Computed values

Formula  Space group  System  Theory  Remark  Formation enthalpy [eV/atom]  experiment
ErCo3Ga2  P6/mmm  -  DFT (PBE)  -  -0.4  -
AuInO2  P4/mmm  -  r2SCAN+D3(BJ)  -  -0.4  -
ZnSiN2 (zinc silicon nitride)  P-6m2  -  optB88-vdW  doubtful: it includes the strain energy of another functional's geometry  0.3  -
ZnSnO2  P4mm  -  DFT (LDA)  -  -1.2  -
Rb4PtPdF12  R-3m  -  PET-MAD-S 1.6 (machine-learned potential)  -  -2.4  -
ordered Si0.5Ge2.5N4  Pm  -  DFT (r2SCAN)  doubtful: two programs disagree under PBEsol  -0.4  -
Ho3Mn4Ga4  I-43m  -  DFT (PBE)  -  -0.2  -
InGaNAs  P3m1  -  DFT (r2SCAN)  doubtful: it includes the strain energy of another functional's geometry  -0.1  -
MoNbS4  P-6m2  -  SevenNet-l3i5 (machine-learned potential)  doubtful: it includes the strain energy of another functional's geometry  -0.9  -
InGa5AsSb5  Cm  -  TPSS  doubtful: it includes the strain energy of another functional's geometry  -0.1  -
SrRuO3  C2/m  -  DFT (PBE)  -  -1.8  -
SnSiO4  F-43m  -  SevenNet-l3i5+D3(BJ) (machine-learned potential)  -  -2.0  -
La2YAl3O9  P-3m1  -  r2SCAN+rVV10  doubtful: it includes the strain energy of another functional's geometry  -3.7  -
Au2In  P63/mmc  -  DFT (PBE)  doubtful: it includes the strain energy of another functional's geometry  -0.1  -
Nb5Sn3  I4/mcm  -  PET-OMAD-S (machine-learned potential)  -  -0.1  -
ordered Si0.5Ge0.5  P63/mmc  -  DFT (PBEsol)  -  0.3  -
TiNbN2  R-3m  -  PW91  -  -1.6  -
WSSe  -  sheet  PET-MAD-S 1.6 (machine-learned potential)  -  -0.5  -
SrNiOS  Pmmm  -  DFT (PBE)  -  -1.2  -
ScAg4  I4/m  -  PET-MAD-S 1.6 (machine-learned potential)  -  -0.2  -
Mo4S4SeTe3  Pm  -  PBE+D3(BJ)  -  -0.7  -
Co3Ni2Ag  P-3m1  -  rev-vdW-DF2  -  0.2  -
RuCoNiSi6  Imm2  -  DFT (PBE)  -  -0.4  -
Hf3ZrS6Se2  Pm  -  r2SCAN+rVV10  doubtful: it includes the strain energy of another functional's geometry  -1.8  -
HfSnO4  R-3m  -  MACE-MPA-0 (machine-learned potential)  -  -2.6  -
HfTaCSi  R3m  -  LAK  doubtful: it includes the strain energy of another functional's geometry  -0.5  -
SrCa2MgSi2  Pmn21  -  vdW-DF-cx  doubtful: it includes the strain energy of another functional's geometry  -0.4  -
LiCdPO4  I-4  -  MACE-MPA-0 (machine-learned potential)  -  -2.2  -
AgScV2O6  P4/mmm  -  DFT (PBEsol)  -  -2.2  -
AlB5P6  P-62m  -  rVV10  -  0.0  -
InAlAsP  Pmn21  -  r2SCAN+D3(BJ)  doubtful: it includes the strain energy of another functional's geometry  -0.5  -
HfC (hafnium carbide)  P63/mmc  wurtzite-type initial configuration  DFT (LDA)  doubtful: it includes the strain energy of another functional's geometry  -0.7  HfC (Fm-3m): formation enthalpy = -230.1 kJ/mol (298 K)